First-principles data

Within r²SCAN+rVV10, Ru(0001) with 0.25 ML of adsorbed S (remark: the added element's arrangement is assumed) is found to have an E_vac − EF of 5.25 eV.

Ag-doped Cu(100) with 0.25 ML Ag substituted in the surface layer was studied in GGA-PBEsol (remark: the added element's arrangement is assumed), where its E_vac − EF equals 4.59 eV.

The (301) face of rhodium metal (Rh) (Fm-3m) (miscut from (100), without reconstruction) was studied in r²SCAN+rVV10 on rescaled PBEsol geometries (remark: not checked against measurements), where its E_vac − EF equals 4.78 eV. Experimentally, Rh (Fm-3m) has a work function of 4.6 eV (photoelectric).

The (312) face of molybdenum (Mo) (Im-3m) (miscut from (211), without reconstruction) was studied in LDA on rescaled PBEsol geometries (remark: not checked against measurements), where its E_vac − EF equals 4.50 eV. In experiments on Mo (bcc, Im-3m), the work function is 4.6 eV.